clean Mo(110) surface versus an a-SiO2 surface with 4.1 OH groups per nm², initial uptake of MoCl5 after the inhibitor benzaldehyde (100 Pa; a layer with a one-molecule gap in each cell wherever it stays), 10 Pa precursor partial pressure
functional: transition-state theory on rev-vdW-DF2//r²SCAN+rVV10 (no better than guessing on published processes)
remark: this method missed its lab check on sticking probabilities; first steps on ideal surfaces, not a film's selectivity; one patch of a glass that a learned potential made; the slab has a lower form; this approach missed its lab check on selectivity; uptake on Mo(110) may be too high; uptake on SiO2 may be too low
log10 of the Mo(110)/SiO2 uptake rate ratio at 250 °C: 2.0
log10 of the Mo(110)/SiO2 uptake rate ratio at 400 °C: 2.5
log10 of the Mo(110)/SiO2 uptake rate ratio at 550 °C: 2.8